La3Cu2O7 [Cmcm] by r2SCAN linear response → width of the magnon spectrum calculated by linear response 503 meV, paramagnetic Curie temperature θ$_{p}$ from linear-response theory -197 K, spin-wave velocity v$_{sw}$ from linear-response theory 146.7 km/s, mean-field T_N from linear-response exchange constants 741 K